First-principles data

* LiH₂OCl [Cmcm, orthorhombic], under biaxial strain of +1.5% in the (100) plane: WC lowest zone-centre optic mode frequency (negative when imaginary) 81.63 1/cm
* ScRbPBr [R3m, rhombohedral]: DFT-PBE lowest zone-centre optic mode frequency (negative when imaginary) 64.12 1/cm, average ε∞ 5.952, static refractive index n(0) averaged over directions 2.440, signed birefringence (nε − nω) -0.522
* gallium monotelluride, freestanding sheet, ε_biax = +3% in plane: DFT-r2SCAN lowest zone-centre optic mode frequency (negative when imaginary) 46.31 1/cm
* Zn₂SSe [P3m1, trigonal], at 3 gigapascals: DFT-PBE lowest zone-centre optic mode frequency (negative when imaginary) 43.84 1/cm